First-principles data

crystal & space group & system & functional & remark & result \\
\hline
CuBiTeSe & No. 26 & +2% biaxial strain in the (100) plane & GGA-PBE & - & E_strain 2.803 meV atom⁻¹; average of the two in-plane principal stresses (tension taken as positive) 0.823 GPa \\
C54 TiSi2 & Fddd & -0.75% uniaxial strain along [100] & MACE-MPA-0 (machine-learned potential) & - & E_strain 0.540 meV atom⁻¹; uniaxial normal stress (compression negative) -1.708 GPa \\
SiGe & No. 8 & -2% biaxial strain in the (010) plane & PET-MAD-S 1.6 (machine-learned potential) & - & E_strain 8.587 meV atom⁻¹; average of the two in-plane principal stresses (tension taken as positive) -3.371 GPa \\
TaTi3Si2Ge2 & No. 47 & -4.5% biaxial strain in the (100) plane & MACE-MPA-0 (machine-learned potential) & - & E_strain 36.71 meV atom⁻¹; average of the two in-plane principal stresses (tension taken as positive) -8.424 GPa \\
GeSiO4 & No. 4 & +3% biaxial strain in the (001) plane, other dimensions held & PET-MAD-S 1.6 (machine-learned potential) & - & E_strain 4.028 meV atom⁻¹; average of the two in-plane principal stresses (tension taken as positive) 1.440 GPa \\
Fe15Co & No. 221 & +2% uniaxial strain along [001], other dimensions held & MEAM (force field) & - & E_strain 3.321 meV atom⁻¹; uniaxial normal stress (compression negative) 4.448 GPa \\
In3GaSe3S & No. 156 & +1% biaxial strain in the (0001) plane, other dimensions held & PBE+D3(BJ) & - & E_strain 1.529 meV atom⁻¹; average of the two in-plane principal stresses (tension taken as positive) 0.919 GPa \\
Bi2SSeTe & - & nanosheet, -1.5% biaxial strain in its plane & GGA-PBEsol & - & E_strain 4.024 meV atom⁻¹; average in-plane stress σ_2D (+ tensile, − compressive) -1.315 N/m \\
BaSrHf2O6 & No. 25 & +3% biaxial strain in the (100) plane & GGA-PBE & - & E_strain 24.24 meV atom⁻¹ \\
wurtzite CdS & P63mc & +2.4% biaxial strain in the (0001) plane, other dimensions held & PET-MAD-S 1.6+D3(BJ) (machine-learned potential) & - & E_strain 12.20 meV atom⁻¹; average of the two in-plane principal stresses (tension taken as positive) 3.120 GPa \\
GaS & No. 166 & -1% uniaxial strain along [1-100] & PET-MAD-S 1.6+D3(BJ) (machine-learned potential) & - & E_strain 0.695 meV atom⁻¹; uniaxial normal stress (compression negative) -1.056 GPa \\
Hf5AlSiC3 & R3m & +2% biaxial strain in the (0001) plane & SevenNet-0 (machine-learned potential) & - & E_strain 8.939 meV atom⁻¹; average of the two in-plane principal stresses (tension taken as positive) 4.554 GPa \\
γ-AlH3 & - & +2% uniaxial strain along [100], other dimensions held & GGA-PBEsol & - & E_strain 0.864 meV atom⁻¹; uniaxial normal stress (compression negative) 1.735 GPa \\
C & - & sheet, +0.5% biaxial strain in its plane & GGA-PBE & doubtful: it includes the strain energy of another functional's geometry & E_strain -1.200 meV atom⁻¹ \\
CuMnSb & No. 119 & -1% biaxial strain in the (100) plane & MACE-MPA-0 (machine-learned potential) & - & E_strain 1.145 meV atom⁻¹; average of the two in-plane principal stresses (tension taken as positive) -0.986 GPa \\
Pb2TiSnO6 & Pmm2 & +2.4% biaxial strain in the (001) plane & GGA-PBEsol & - & E_strain 11.02 meV atom⁻¹; average of the two in-plane principal stresses (tension taken as positive) 5.660 GPa \\
Hf2Zr3O10 & I4/mmm & +2.25% biaxial strain in the (001) plane, other dimensions held & SevenNet-l3i5 (machine-learned potential) & - & E_strain 21.43 meV atom⁻¹; average of the two in-plane principal stresses (tension taken as positive) 13.29 GPa \\
Ti4CN3 & C2/m & +1.6% uniaxial strain along [100] & PET-OMat-S (machine-learned potential) & - & E_strain 3.114 meV atom⁻¹; uniaxial normal stress (compression negative) 6.407 GPa \\
Ag3Cu3Sn2 & No. 187 & +2.4% uniaxial strain along [1-100], other dimensions held & MACE-MPA-0 (machine-learned potential) & - & E_strain 2.640 meV atom⁻¹; uniaxial normal stress (compression negative) 1.969 GPa \\
valentinite (Sb2O3) & - & +1% biaxial strain in the (010) plane, other dimensions held & MACE-MPA-0 (machine-learned potential) & - & E_strain 0.620 meV atom⁻¹; average of the two in-plane principal stresses (tension taken as positive) 0.513 GPa \\
Al4P3As & No. 38 & -3.6% biaxial strain in the (001) plane & PET-OMat-S (machine-learned potential) & - & E_strain 22.41 meV atom⁻¹; average of the two in-plane principal stresses (tension taken as positive) -4.830 GPa \\
Mn3Ni2AgP3 & Amm2 & +1.6% biaxial strain in the (001) plane, other dimensions held & MACE-MPA-0 (machine-learned potential) & - & E_strain 4.025 meV atom⁻¹; average of the two in-plane principal stresses (tension taken as positive) 3.019 GPa \\
Au2PdIn3Sn6 & No. 8 & +1.5% biaxial strain in the (100) plane, other dimensions held & PET-OMAD-S (machine-learned potential) & - & E_strain 4.185 meV atom⁻¹; average of the two in-plane principal stresses (tension taken as positive) 1.742 GPa \\
Cd3HgTe4 & No. 6 & +1.5% uniaxial strain along [010] & Stillinger-Weber (force field) & - & E_strain 1.148 meV atom⁻¹; uniaxial normal stress (compression negative) 0.739 GPa \\
beta-Si3N4 & P63/m & +2.4% biaxial strain in the (0001) plane & GGA-PBEsol & - & E_strain 20.16 meV atom⁻¹; average of the two in-plane principal stresses (tension taken as positive) 12.51 GPa \\
Ni3Pb2S2 & No. 166 & +2% biaxial strain in the (0001) plane & PET-OMat-S (machine-learned potential) & - & E_strain 4.198 meV atom⁻¹; average of the two in-plane principal stresses (tension taken as positive) 1.784 GPa \\
AgInAsCl & P3m1 & +2% biaxial strain in the (0001) plane, other dimensions held & r²SCAN & - & E_strain 7.038 meV atom⁻¹; average of the two in-plane principal stresses (tension taken as positive) 1.918 GPa \\
SnSiO4 & Cmmm & +0.8% uniaxial strain along [100] & PBE+D3 & - & E_strain 0.811 meV atom⁻¹; uniaxial normal stress (compression negative) 3.132 GPa \\
4H-ZnS & - & -0.75% biaxial strain in the (0001) plane & GGA-PBE & - & E_strain 1.322 meV atom⁻¹; average of the two in-plane principal stresses (tension taken as positive) -1.129 GPa \\
AgAl3 & P4/mmm & -3% biaxial strain in the (001) plane & GGA-PBE & - & E_strain 19.41 meV atom⁻¹; average of the two in-plane principal stresses (tension taken as positive) -6.541 GPa \\
HfNbSeSTe2 & - & sheet, +4.8% uniaxial strain in its plane, at right angles to a shortest lattice vector & GGA-PBEsol & - & E_strain 13.72 meV atom⁻¹; σ_2D (uniaxial, tensile positive) 2.463 N/m \\
Cd2HgF6 & Immm & -2% biaxial strain in the (100) plane & LDA & - & E_strain 4.603 meV atom⁻¹; average of the two in-plane principal stresses (tension taken as positive) -2.872 GPa \\